DFT results

Task: estimate the DFT-r2SCAN result for Ir<sub>i</sub> migration in hexagonal Ti<sub>5</sub>Si<sub>3</sub> (P6<sub>3</sub>/mcm) (remark: a structure wasn't relaxed in its final electronic state).
Answer: μ(Ir) at the transition state 0 μB, relaxation volume at the saddle point 17.7 Å^3, shortest Ir–Ti separation in the transition-state geometry 2.35 angstrom and shortest Ir–Si separation in the transition-state geometry 2.73 angstrom